Computed values

## PdIn (P2_13)
r2SCAN meta-GGA results
cell volume per atom: 17.9 Å³/atom

## HfTaN (P4/nmm)
MACE-MPA-0 (machine-learned potential) results
cell volume per atom: 13.9 Å³/atom

## VMoC (P3m1)
DFT (PBEsol) results
cell volume per atom: 11.4 Å³/atom

## Co3Pd (P6_3/mmc)
MACE-MPA-0 (machine-learned potential) results
cell volume per atom: 12.2 Å³/atom